When CaTlInBr4 [Cm] is calculated with optPBE-vdW, the formation energy from the elements is -1.6 eV atom⁻¹.
When KNa3TiS4 [P-43m] is calculated with DFT (r2SCAN), the formation energy from the elements is -1.5 eV atom⁻¹.